Calculated properties

r2SCAN meta-GGA gives a neutral O vacancy (2-fold site) in TlAlMo2O8 (P-3m1) (36-atom cell) a mean outward NN displacement Δr around the defect of 0.167 Å and a greatest distance moved by any host atom of 0.282 Å.

HSE06 hybrid DFT predicts that a neutral Zn vacancy (site 2 of 3) in Ca2MgZn4Al3 (P-4m2) (30-atom cell) has a DOS within ~0.4 eV of E_F of 0.380 states/eV per atom.

DFT (PBEsol) gives Mg2HgHf3Ti3Ag3 (No. 35) a calculated electronic band gap of 0.00 eV.

DFT (PBEsol) gives Sn substituting for Sb (site 2 of 4) in Fe3ZnSb8 (P2/m) (1 in 16) a substitution energy of 0.29 eV.

EAM (force field) predicts that a (10-11)-oriented Ti2Ta surface (No. 191) (6.8 Å thick) (remark: doubtful: the cells may differ in a second way, such as a distortion that only some of them made, so their differences needn't come from the stated change) has a γ_surf of 1.43 J/m².

TM gives a (001)-oriented Pd2AsSe surface (No. 14) (11.4 Å thick) a vacuum work function of 4.95 eV.

r2SCAN+D3(BJ) predicts that Al4S4TeSe (No. 8) has an average distance d_avg from Te to the 4 nearest atoms of 2.831 Å.

DFT (PBEsol) gives TiPdSi (No. 189) a C33 of 242.1 GPa, a C44 of 112.8 GPa, a Poisson's ratio (Voigt–Reuss–Hill average) of 0.291, a longitudinal sound speed in the polycrystalline material of 6.554 km/s, a polycrystalline shear wave velocity of 3.557 km/s and a Θ_D (elastic) of 484.5 K.